Calculated properties

Calculations on a nanosheet of W2MoS4Te2 [Cm] (1-layer slab) with rev-vdW-DF2 yield a formation energy of -0.6 eV per atom.

With r2SCAN+D3(BJ)-ATM, we obtain for a sheet of Pt3PdSe8 [R-3m] (1 layer) a formation energy of -0.3 eV per atom.

Calculations on PbHf2ZrO7 [P21/m] with LAK (remark: doubtful: it includes the strain energy of another functional's geometry) yield a formation energy of -3.4 eV per atom.

Calculations on Sb4SiS8 [F-43m] with PBEsol+D3 yield a formation energy of -0.4 eV per atom.